DFT results

Be_Ga–V_Ga in wurtzite gallium(III) nitride (P6_3mc) was studied in hybrid DFT (HSE06) (remark: Be_Ga–v_Ga(+1) can rearrange into a lower defect; the host may rearrange around Be_Ga–v_Ga(+1); Be_Ga–v_Ga(0) can rearrange into a lower defect; Be_Ga–v_Ga can rearrange into a lower defect), where its transition level above valence band (+1/0) equals 0.60 eV and its transition level below conduction band (+1/0) equals 2.60 eV. Diffusion of Rh-site Cu via Rh vacancies in fcc rhodium metal (Fm-3m) was studied in DFT (r2SCAN), where its migration barrier (in all three dimensions) equals 1.61 eV, its top of the highest hop in which the guest moves equals 0.90 eV, its activation energy of diffusion equals 3.43 eV, its vacancy formation energy equals 1.81 eV and its solute-vacancy binding energy (positive if they attract) equals -0.01 eV. Within DFT (r2SCAN), YMo2SbO9 (C2/c) is found to have a volume of 15.6 Å³/atom. Within r²SCAN with HSE06 band edges, Be_Al in MgAl2SiN4 (I-42m) (remark: further charges may be stable) is found to have a transition level above valence band (0/-1) of 1.22 eV and a transition level below conduction band (0/-1) of 3.26 eV. S_As–V_Ga in CuAu-type In0.5Ga0.5As (an ordered alloy) was studied in DFT (r2SCAN), where its transition level above valence band (-1/-2) equals 0.23 eV. Within r²SCAN+rVV10 with HSE06 band edges, La_Ba in Ba2TiS4 (Pnma) (site 4c at 0.02 0.25 0.17) (remark: further charges may be stable) is found to have an emission width at 300 K (hole capture at charge 0) of 0.38 eV. Sc_Hf–V_O in monoclinic hafnia was studied in hybrid DFT (HSE06), where its binding energy (positive if they attract) (Fermi level at mid-gap) equals 0.91 eV, its binding energy (positive if they attract) (Fermi level at the conduction band's bottom) equals -0.30 eV and its binding energy (positive if they attract) (between neutral defects) equals 3.96 eV. Within r²SCAN with HSE06 band edges, C_P in cobalt diphosphide (P2_1/c) (site 4e at 0.16 0.13 0.82, in the growth that favours it most) (remark: further charges may be stable) is found to have a formation energy with Fermi level in mid gap of 3.02 eV. Within hybrid DFT (HSE06), Mg_Sc in Ba2Sc2(B2O5)(BO3)2 (C2/c) (site 4a at 0 0 0) (remark: further charges may be stable) is found to have a transition level above valence band (0/-1) of 0.63 eV and a transition level below conduction band (0/-1) of 4.69 eV. Within hybrid DFT (HSE06), interstitial W diffusion in corundum aluminum oxide (2+ charge state, unpaired electrons: 2) (remark: 1 of the search's elastic bands or relaxations gave no result, which could hide a lower path; this method missed its lab check) is found to have a migration barrier (along [0 0 1]) of 3.86 eV. Ba vacancy in BaGe2O5 (Cmce) was studied in r²SCAN with HSE06 band edges, where its unpaired electrons (charge +1) equals 1, its unpaired electrons (charge 0) equals 0.00, its unpaired electrons (charge -1) equals 1 and its unpaired electrons (charge -2) equals 0.00. Within r²SCAN with HSE06 band edges, S_i in ordered Cd0.2Zn0.8S (P3m1) (in the growth that favours it most) (remark: further charges may be stable) is found to have a formation energy with Fermi level in mid gap of 1.76 eV. the CoPd3Cu2 (100) surface (P4/mmm) (outermost layer CoCu2, subsurface 3 Pd) was studied in DFT (r2SCAN), where its work function equals 4.55 eV. the calcium tungsten oxide (001) surface (I4_1/a) (outermost layer 2 O, subsurface CaW, from the bulk band edges) was studied in hybrid DFT (HSE06), where its ionization potential equals 8.68 eV. Within hybrid DFT (HSE06), the kagome-staircase nickel orthovanadate (010) surface (outermost layer a half-occupied layer of O, subsurface NiVO2, from the bulk band edges) is found to have an electron affinity of 4.77 eV. the hexagonal close-packed rhenium (10-11) surface (outermost layer Re, subsurface Re) was studied in DFT (r2SCAN), where its surface energy equals 3.58 J/m2. The (110) surface of half-Heusler HfRhSb (F-43m) (ending in HfRhSb over HfRhSb, from the bulk band edges) was studied in hybrid DFT (HSE06), where its electron affinity equals 2.84 eV. Pd_Cd in CdPdF6 (R-3) was studied in DD-RSH-CAM, where its transition level above valence band (+2/+1) equals 1.81 eV, its transition level below conduction band (+2/+1) equals 5.47 eV, its transition level above valence band (+1/0) equals 3.14 eV and its transition level below conduction band (+1/0) equals 4.13 eV. Y on Ba's site in BaLaAuTeSe2 (Cmcm) (in the growth that favours it most) was studied in r²SCAN+rVV10 with HSE06 band edges, where its formation energy with Fermi level at valence band top (charge +1) equals 0.68 eV, its formation energy with Fermi level at valence band top (charge 0) equals 2.12 eV and its formation energy with Fermi level at valence band top (charge -1) equals 3.05 eV. SrCrP2O7 (P21/c) was studied in r²SCAN+U, where its calculated least direct gap equals 2.70 eV. Within r²SCAN+rVV10, the (110) surface of BiIn2S4 (Imma) (ending in half a plane of S over BiInS2) is found to have a work function of 4.15 eV. Li_Mg in CuMg2InS4 (I-42m) (in the growth that favours it most) was studied in r²SCAN with HSE06 band edges (remark: further charges may be stable), where its formation energy with Fermi level at valence band top (charge 0) equals 0.89 eV and its formation energy with Fermi level at valence band top (charge -1) equals 1.49 eV. Within r²SCAN+rVV10 with HSE06 band edges, interstitial H in Ca6Bi2AsP (P21/c) (in the growth that favours it most) is found to have a formation energy with Fermi level at valence band top (charge +1) of 0.58 eV and a formation energy with Fermi level at valence band top (charge -1) of 1.48 eV. the paraelectric barium monoaluminate (10-10) surface (outermost layer Ba2O2, subsurface Al2O, from the bulk band edges) was studied in hybrid DFT (HSE06), where its ionization potential equals 5.84 eV. C_N in wurtzite-derived Zn3WN4 (site 4b at 0.24 0.67 0.62, in equilibrium with the phases into which the crystal would decompose) was studied in r²SCAN with HSE06 band edges (remark: further charges may be stable), where its formation energy with Fermi level at valence band top (charge 0) equals 2.94 eV and its formation energy with Fermi level at valence band top (charge -1) equals 4.00 eV. Within r²SCAN with HSE06 band edges, O_i in cubic Zn2Ti3O8 is found to have a transition level above valence band (+4/+3) of 0.18 eV, a transition level below conduction band (+4/+3) of 4.24 eV, a transition level above valence band (+3/+2) of 0.92 eV, a transition level below conduction band (+3/+2) of 3.50 eV, a transition level above valence band (+2/+1) of 0.92 eV and a transition level below conduction band (+2/+1) of 3.49 eV. Al_Ti in pseudobrookite magnesium dititanate was studied in r²SCAN with HSE06 band edges, where its transition level above valence band (+2/+1) equals 0.75 eV, its transition level below conduction band (+2/+1) equals 3.73 eV, its transition level above valence band (+1/-1) equals 1.18 eV and its transition level below conduction band (+1/-1) equals 3.30 eV. Within DFT (r2SCAN), the ZrNiSi (100) surface (Pnma) (outermost layer a half-occupied layer of Zr, subsurface a half-occupied layer of Zr and Ni) is found to have an outer atoms move out from slab middle (Zr) of -0.20 Å. the HfNiIrAl (110) surface (F-43m) (outermost layer HfNiIrAl, subsurface HfNiIrAl) was studied in DFT (r2SCAN), where its outer atoms move out from slab middle (Ir) equals -0.14 Å, its outer atoms move out from slab middle (Al) equals -0.02 Å, its outer atoms move out from slab middle (Ni) equals -0.21 Å and its outer atoms move out from slab middle (Hf) equals 0.07 Å. The (110) surface of La15GdO24 (C2) (ending in LaO2 over O, from the bulk band edges) was studied in DFT (r2SCAN), where its ionization potential equals 4.37 eV. Within r²SCAN with HSE06 band edges, Na vacancy in Na2Ba2UO2S4 (P-1) (remark: further charges may be stable) is found to have a zero phonon line (electron capture at charge 0) of 1.92 eV, a relaxation energy (electron capture at charge 0) of 0.66 eV, a mean phonon energy (electron capture at charge 0) of 28 meV, a lower bound on the Huang Rhys factor (electron capture at charge 0) of 23.1, a classical barrier to nonradiative capture (electron capture at charge 0) of 0.61 eV and an emission peak if radiative (electron capture at charge 0) of 1.26 eV. Vac_V^{×} in AgVP2S6 (P2/c) (V-rich) was studied in r²SCAN+rVV10, where its formation energy equals 4.65 eV.